Crystal	Space group	System	Functional	Remark	Result
BN	P-6m2	-	r2SCAN and r2SCAN+rVV10	-	largest Pockels coefficient 4.08 pm/V; largest n3r 39.0 pm/V; largest n3r over the permittivity along the field 6.19 pm/V
double perovskite La₂FeCrO₆	P2₁/c	-	r2SCAN+U	-	vibrational free energy (50 K) 59 meV/atom; vibrational free energy (100 K) 58 meV/atom; vibrational free energy (200 K) 48 meV/atom; vibrational free energy (298 K) 30 meV/atom; vibrational free energy (600 K) -62 meV/atom; vibrational free energy (1000 K) -240 meV/atom
BaCa2Y6O12	P-6	-	r2SCAN meta-GGA	signs depend on the cell's orientation	piezoelectric stress coefficient (e11) -0.05 C/m²; piezoelectric stress coefficient (e22) 0.22 C/m²
Zn₂V₃O₈	P1	-	r2SCAN+U and HSE06	signs depend on the cell's orientation	piezoelectric strain coefficient (d11) -9.3 pC/N; piezoelectric strain coefficient (d12) -0.2 pC/N; piezoelectric strain coefficient (d13) 2.1 pC/N; piezoelectric strain coefficient (d14) 3.4 pC/N; piezoelectric strain coefficient (d15) 10.9 pC/N; piezoelectric strain coefficient (d16) -3.3 pC/N
Ca₂Ge₃O₈	C2/m	-	r2SCAN meta-GGA	-	electronic permittivity 3.40; ionic permittivity 6.84; refractive index 1.84; birefringence 0.092; reflectance below the gap 0.088; electronic polarisability 16.1 Å³ per formula unit
NbV₃O₈	Cm	for T = 600 K	r2SCAN+U	-	frequency below which heat is carried (50%) 74 cm-1; frequency below which heat is carried (90%) 288 cm-1
Hg₄Te₃Se	Pmn2₁	-	r2SCAN+rVV10	may be too low, without LO-TO splitting	highest phonon frequency 165 cm-1
CdInSbS	R3m	for T = 300 K	r2SCAN+rVV10	-	cubic forces at classical thermal displacements percent of harmonic 20; four phonon percent of heat carrying phonons scattering 27; tunnelling percent of conductivity 1
Sr2InOsO6	P21/c	-	r2SCAN meta-GGA	without LO-TO splitting	highest zone-center phonon 777 cm-1
TlCu3Se2	C2/m	-	HSE06+SOC	-	undoped conductivity over relaxation time (300 K) 1.6e-05 ×10¹⁸ per Ω m s; undoped conductivity over relaxation time (600 K) 0.020 ×10¹⁸ per Ω m s; undoped conductivity over relaxation time (900 K) 0.28 ×10¹⁸ per Ω m s
BaAu2GeSe2S2	C2	holes	HSE06+SOC	-	highest power factor over relaxation time (300 K) 3.4 ×10¹⁰ W/(m K² s); highest power factor over relaxation time (600 K) 9.0 ×10¹⁰ W/(m K² s); highest power factor over relaxation time (900 K) 15 ×10¹⁰ W/(m K² s)
krausite (KFe(SO₄)₂·H₂O)	-	-	r2SCAN+U	-	magnetic moment 0.0 μB/atom
β-AgVO₃	Cm	for T = 300 K	r2SCAN meta-GGA	-	frequency below which heat is carried (50%) 166 cm-1; frequency below which heat is carried (90%) 627 cm-1
AgInW2O8	P2/c	-	r2SCAN meta-GGA	-	rms displacement along one axis at 0 K (Ag) 0.045 Å; rms displacement along one axis at 0 K (In) 0.034 Å; rms displacement along one axis at 0 K (W) 0.028 Å; rms displacement along one axis at 0 K (O) 0.056 Å
LiBaP	P6₃/mmc	-	r2SCAN+rVV10	-	highest phonon frequency 398 cm-1; highest longitudinal phonon frequency at gamma 398 cm-1; mean phonon frequency 197 cm-1; Debye temperature of the mean phonon frequency 378 K; widest phonon gap 40 cm-1; zero point energy 36.6 meV/atom
MoFeSi	F-43m	-	r2SCAN meta-GGA	-	vibrational free energy (50 K) 52 meV/atom; vibrational free energy (100 K) 51 meV/atom; vibrational free energy (200 K) 42 meV/atom; vibrational free energy (298 K) 25 meV/atom; vibrational free energy (600 K) -68 meV/atom; vibrational free energy (1000 K) -248 meV/atom
MgSn(BO₃)₂	R-3	for T = 300 K	r2SCAN meta-GGA	-	frequency below which heat is carried in 100 nm grains (50%) 122 cm-1; frequency below which heat is carried in 100 nm grains (90%) 297 cm-1
CuAl	Pmma	-	r2SCAN meta-GGA	-	rms displacement along one axis at 298 K (Cu) 0.086 Å; rms displacement along one axis at 298 K (Al) 0.080 Å
ZnAuF₆	P2₁/c	-	r2SCAN meta-GGA	-	highest phonon frequency 611 cm-1; highest longitudinal phonon frequency at gamma 604 cm-1; mean phonon frequency 261 cm-1; Debye temperature of the mean phonon frequency 501 K; widest phonon gap 66 cm-1; zero point energy 48.6 meV/atom
ScInS₃	Cmc2₁	for T = 300 K	r2SCAN+rVV10	-	lattice thermal conductivity within one 100 nm grain (a) 5.2 W/(m K); lattice thermal conductivity within one 100 nm grain (b) 0.59 W/(m K); lattice thermal conductivity within one 100 nm grain (c) 3.4 W/(m K)
La₃MnAlS₇	P6₃	-	r2SCAN meta-GGA	-	mean on site force constant (La) 111 N/m; mean on site force constant (Mn) 73 N/m; mean on site force constant (Al) 215 N/m; mean on site force constant (S) 109 N/m
CaGe2	P63mc	holes	r2SCAN+SOC	The undoped crystal's own electrons and holes change the coefficient by 10 μV/K or more up to 10²⁰ per cm³ at 300 K, up to 10²⁰ at 600 K and up to 10²⁰ at 900 K, and the second set's often at heavier doping and lower temperature too. Those values, of which some even have their sign reversed, hang on the overlap, and on giving electrons and holes the same relaxation time. r2SCAN can close a real gap. HSE06 gives these bands no gap	Seebeck coefficient at 900 K (doping 1e+18 per cm³) -78 μV/K; Seebeck coefficient at 900 K (doping 1e+19 per cm³) -77 μV/K; Seebeck coefficient at 900 K (doping 1e+20 per cm³) -66 μV/K; Seebeck coefficient at 900 K (doping 1e+21 per cm³) 29 μV/K
La₃AsO₆	Cmc2₁	-	r2SCAN meta-GGA	has imaginary modes; without LO-TO splitting	highest zone-center phonon 684 cm-1
BaLaBiNiO₆	P1	-	r2SCAN+U	-	mean on site force constant (Ba) 125 N/m; mean on site force constant (La) 152 N/m; mean on site force constant (Bi) 474 N/m; mean on site force constant (Ni) 158 N/m; mean on site force constant (O) 141 N/m
SrCa₂Ti₂O₇	I4/mmm	-	r2SCAN meta-GGA	-	volume 12 Å³/atom
In3AsSe3	Cm	-	r2SCAN+rVV10 and r2SCAN	-	largest longitudinal e 0.26 C/m²; largest longitudinal d 5.0 pC/N; largest shear d 9.4 pC/N; size of hydrostatic d 3.4 pC/N; largest longitudinal g 52.4 mV m/N; largest thickness coupling k2 1.2 %
Rb₂CoF₄	I4/mmm	for T = 300 K	r2SCAN+U	-	frequency below which heat is carried (50%) 44 cm-1; frequency below which heat is carried (90%) 230 cm-1
sternbergite (AgFe₂S₃)	Cmce	-	r2SCAN and HSE06	-	strongest infrared line 346 cm-1; strongest infrared line's intensity 366 km/mol; total infrared intensity 1206 km/mol; highest polar longitudinal frequency 411 cm-1
SrGe₄O₉	P321	O 1s core level, reference: IrO2, in space group 136	r2SCAN meta-GGA	-	binding energy from the valence band top 528.62 eV; binding energy shift -1.38 eV; initial state part of the shift -3.51 eV; screening part of the shift 2.13 eV
orthorhombic AgInS₂	-	-	HSE06+SOC	-	undoped conductivity over relaxation time (900 K) 0.00028 ×10¹⁸ per Ω m s
AgBiIn4S8	R3m	-	r2SCAN meta-GGA	-	percent change of axes for 1 percent of volume (a) 0.34; percent change of axes for 1 percent of volume (c) 0.32
CuAlSnS4	Imma	electrons	HSE06+SOC	-	highest power factor over relaxation time (300 K) 6.0 ×10¹⁰ W/(m K² s); highest power factor over relaxation time (600 K) 15 ×10¹⁰ W/(m K² s); highest power factor over relaxation time (900 K) 28 ×10¹⁰ W/(m K² s)